DFT results

Within DFT-r2SCAN, P at the Σ3 (111)[1-10] symmetric tilt grain boundary in fcc Cu (substituting for Cu on the boundary plane, one solute atom per 0.66 nm²) (remark: this method missed its lab check) is found to have a solute binding energy relative to a substitutional site in bulk Cu, negative if bound of -0.03 eV.